With transition-state theory on optB88-vdW//r²SCAN+rVV10 (no better than guessing on published processes), we obtain for the initial uptake of TaCl5 after the inhibitor aniline (100 Pa; a layer with a one-molecule gap in each cell wherever it stays) on clean Ru(0001) surface versus an a-SiO2 surface with 4.1 OH groups per nm² (precursor at 10 Pa) (remark: r2SCAN+rVV10 missed its lab check on sticking probabilities; first steps on ideal surfaces, not a film's selectivity; one patch of a glass that a learned potential made; the slab has a lower form; this approach missed its lab check on selectivity; uptake on Ru(0001) may be too high) a log10 uptake rate on Ru(0001) minus log10 uptake rate on SiO2 at 250 °C of 0.0, a log10 uptake rate on Ru(0001) minus log10 uptake rate on SiO2 at 400 °C of 0.1 and a log10 uptake rate on Ru(0001) minus log10 uptake rate on SiO2 at 550 °C of 0.2.